compound & space group & theory & difference between the maximum and minimum plasma frequencies [eV] \\
\hline
rhombohedral I$_{2}$La$_{2}$Te & R$\bar{3}$m & r2SCAN+rVV10 & 3.06 \\